Calculated properties

Ca2YI6 (No. 10) by r²SCAN+rVV10 => formation energy per atom -1.70 eV/atom
AgYSe2 (No. 164) by HSE => calculated electronic band gap 1.86 eV
Nb2AsTe2 (No. 164) by r²SCAN+D4 => largest site-resolved magnetic moment 0.10 μB, magnetization 0.04 T, magnitude of the spin polarisation P at the Fermi energy 50 %, ferromagnetic stabilization energy relative to the lowest competing magnetic order 3 meV per magnetic atom
BiHgO2I (No. 15) by r²SCAN+rVV10 => magnetic moment per atom 0.00 μ_B/atom
Lu2HgF8 (No. 8) by HSE => magnetic moment per atom 0.00 μ_B/atom
Hg3AsF6 (P-31m) by r²SCAN+rVV10 => density 8.26 g/cm^3, energy above the lowest-energy combination of other phases 14 meV per atom, cohesive energy 2.79 eV/atom, N(E_F) 0.08 per eV per atom
CaCo2Ga3 (Cmcm) by r²SCAN => atomic volume 16.4 Å^3/atom
La2CuSbS5 (No. 46) by r²SCAN+rVV10 => density 4.88 g/cm^3, energy above the lowest-energy combination of other phases 139 meV per atom, cohesive energy 4.85 eV/atom
LiCuNbBr7 (No. 5), gap: HSE06, wavelength: 589, thickness: 500 by r²SCAN+rVV10 with independent particles and HSE06's gap, where absorption reaches 1 per μm (remark: by direct transitions alone, 0.05 eV above the indirect gap) => absorption onset (α = 1 μm⁻¹) 1.05 eV
TiP2S6 (No. 146) by DD-r²SCANH => calculated electronic band gap 2.26 eV
Ni3Ga (No. 225), spin polarisation off by r²SCAN => density 9.22 g/cm^3, cohesive energy 4.42 eV/atom, N(E_F) 0.702 per eV per atom
CoMoCl6 (No. 5) by r²SCAN+U (remark: the magnetic order is undecided) => largest site-resolved magnetic moment 2.65 μB, ferromagnetic stabilization energy relative to the lowest competing magnetic order -10 meV per magnetic atom
ullmannite-type BiIrTe by r²SCAN+D4 => calculated electronic band gap 0.69 eV
Ba2Mg3CdSb4 (No. 21) by r²SCAN+rVV10 => density 5.16 g/cm^3, energy above the lowest-energy combination of other phases 38 meV per atom, cohesive energy 3.09 eV/atom
Rb2ZnCrF6 (No. 123) by GGA-PBEsol => calculated electronic band gap 0.00 eV
Na2ZnGeO4 (Pc), no spin by r²SCAN => calculated electronic band gap 3.31 eV